| formula | system | theory | remark | wall energy [mJ/m²] | barrier for the whole wall to move one step (with oxygen staying in its cation tetrahedron) [mJ/m²] | field that removes the barrier for the whole wall to move at 0 K (with oxygen staying in its cation tetrahedron) [MV/cm] |
|---|---|---|---|---|---|---|
| 180° wall with an (100) wall plane in the polar o-phase (Pca2_1) of Hf₀.₇₅Zr₀.₂₅O₂ | with the tetragonal pattern kept and the polar layers in register, cations ordered with one Zr in each 12-atom cell | r2SCAN+rVV10 | not checked against measurements; the cell's two walls differ | 262.9 | 101.9 | 11 |